First-principles data

Task: estimate the LDA result for a neutral Ni interstitial in SrMoNiP2 (I-4m2) (25-atom cell).
Answer: electronic density of states near the Fermi level (within about 0.4 eV) 0.538 states/eV per atom

Task: estimate the r2SCAN result for B substituting for C (next to 6 Hf) in Hf2ZrC2N (P3m1) (12.5% B).
Answer: lattice parameter a 3.282 Å, cell length c 8.041 Å, mean dopant–neighbour distance over the 6 closest atoms 2.325 Å and relative change in volume per atom 0.920 %

Task: estimate the revTPSS result for Cs2KMoBrCl5 (I4mm) (remark: doubtful).
Answer: harmonic mean of the directional hole effective masses 3.480 mₑ

Q: What does HSE06 give for the neutral point defect Al(Mo) in MoIr5Al4 (P4/mmm) (40-atom host supercell)?
A: The electronic density of states near the Fermi level (within about 0.4 eV) is 0.183 states/eV per atom.

Task: estimate the r²SCAN+rVV10 result for the point defect Co(Zn) in B4 ZnO (1/24 substitution).
Answer: substitutional energy 1.19 eV

Q: What does HSE06+D3(BJ) give for a two-dimensional structure of Nb3SBr7 (P3m1) (1 monolayer) (remark: doubtful)?
A: The electron affinity χ is 4.87 eV.

Task: estimate the r²SCAN+SOC result for a (11-20)-oriented surface of CaIrGaAl (R3m) (12.8 Å slab).
Answer: calculated electronic band gap 0.00 eV

Task: estimate the r2SCAN result for Y8ZnP3Te4 (R-3m).
Answer: electronic density of states near the Fermi level (within about 0.4 eV) 0.402 states/eV per atom

Task: estimate the PET-MAD-S 1.6 (machine-learned potential) result for ScTi2N3 (Immm).
Answer: arithmetic mean of the Voigt and Reuss shear moduli 163.2 GPa, VRH-averaged elastic modulus E 401.3 GPa, Voigt-Reuss-Hill Poisson ratio ν_VRH 0.229, longitudinal sound speed in the polycrystalline material 9.627 km s⁻¹, vt (polycrystal) 5.705 km s⁻¹ and Debye temperature ΘD from the average sound velocity 870.7 K

Q: What does HSE06 give for the (001) surface of Ta6Nb5 (C2/m) (12.4 Å film)?
A: The electronic density of states near the Fermi level (within about 0.2 eV) is 1.046 states/eV per atom.

Task: estimate the PBEsol result for the neutral point defect Pd(Ga) in SrPdZnGa (R3m) (pure-element reservoirs, 32-atom supercell).
Answer: defect formation energy -0.14 eV

Task: estimate the PBEsol result for a (10-10)-oriented surface of Mg2RhAl3 (P63/mmc) (13.6 Å slab).
Answer: WF 3.85 eV

Task: estimate the PBEsol result for a (0001)-oriented surface of C40 NbGe2 (11.3 Å slab).
Answer: WF 4.25 eV

Task: estimate the SOGGA result for the point defect Si(Ge) in ScZn2Ge (P4/mmm) (1/8 substitution) (remark: doubtful: it includes the strain energy of another functional's geometry).
Answer: substitutional energy 0.07 eV

Task: estimate the mBEEF result for a (11-20)-oriented surface of Y2SiSe (R-3m) (12.1 Å slab).
Answer: WF 3.82 eV

Q: What does r2SCAN give for a (1 1 0)-oriented surface of NpTe (Fm-3m) (10.8 Å slab)?
A: The surface energy is 0.39 J/m2.

Q: What does vdW-DF-cx give for the point defect Sn(Zr) (next to 3 C and 3 N) in Zr2TiCN2 (P3m1) (1/8 substitution)?
A: The electronic density of states near the Fermi level (within about 0.4 eV) is 0.335 states/eV per atom.

Task: estimate the r2SCAN result for FePdPt3 (P-1).
Answer: formation enthalpy -0.22 eV/atom

Task: estimate the r²SCAN+SOC result for Ba3LaS4 (P2/c) (remark: doubtful: it includes the strain energy of another functional's geometry).
Answer: formation enthalpy -2.42 eV/atom

Task: estimate the HSE12s result for H substituting for N in Ca4Pd2N (I4/mmm) (1 in 5).
Answer: electronic density of states near the Fermi level (within about 0.4 eV) 0.393 states/eV per atom

Task: estimate the HSE06 result for the point defect Te(Se) (3-fold site) in LaZr4Se8 (R-3m) (1/16 substitution).
Answer: electronic density of states near the Fermi level (within about 0.4 eV) 0.329 states/eV per atom

Task: estimate the AM05 result for ordered GaP0.875As0.125 (Cm).
Answer: calculated width of the largest electronic gap close to EF 1.472 eV and calculated occupied-unoccupied gap 1.472 eV

Task: estimate the LDA+U result for the (010) surface of K2VCl3F (Immm) (7.3 Å film) (remark: not the ground state).
Answer: E_vac − E_VBM 3.52 eV

Q: What does vdW-DF-C09 give for a (0001)-oriented surface of Ta3W4Mo2 (P-3m1) (16.5 Å slab)?
A: The electronic density of states near the Fermi level (within about 0.2 eV) is 0.650 states/eV per atom.

Task: estimate the HISS result for a (1 0 0)-oriented surface of Ga5N2P2As (Imm2) (3.6 Å slab) (remark: doubtful: it includes the strain energy of another functional's geometry).
Answer: surface energy 0.62 J/m2

Q: What does LDA give for Si substituting for N (site 2 of 2) in B5N4P (Imm2) (1 in 20) (remark: doubtful: it includes the strain energy of another functional's geometry)?
A: The substitutional energy is 8.03 eV.

Task: estimate the HSE06 result for a (11-20)-oriented surface of LaPtPdIn (R3m) (4.6 Å slab) (remark: doubtful).
Answer: electronic density of states near the Fermi level (within about 0.2 eV) 0.337 states/eV per atom

Task: estimate the r2SCAN result for a (1 0 0)-oriented surface of SrCuGaSi2 (I-4m2) (6.4 Å slab).
Answer: WF 3.88 eV

Task: estimate the r2SCAN result for the (010) surface of RbNa4I5 (C2/m) (6.9 Å film).
Answer: surface energy 0.22 J/m2

Task: estimate the GW (G0W0@r²SCAN) result for P substituting for O in Sr3CaIrO6 (R-3c) (1 in 24).
Answer: calculated width of the largest electronic gap close to EF 2.426 eV and calculated occupied-unoccupied gap 0.902 eV

Q: What does HSE12s give for the point defect Pb(Ag) in Sc2IrAg (P4/mmm) (1/8 substitution)?
A: The electronic density of states near the Fermi level (within about 0.4 eV) is 0.437 states/eV per atom.

Task: estimate the PBEsol+U result for the point defect Co(Ge) in rutile GeO2 (P42/mnm) (1/16 substitution) (remark: doubtful: the run may have ended in a false, metastable or unconverged electronic or spin state).
Answer: calculated width of the largest electronic gap close to EF 0.860 eV and calculated occupied-unoccupied gap 0.000 eV
Experimentally, undoped GeO2 (rutile, P42/mnm) has a band gap of 4.68 eV.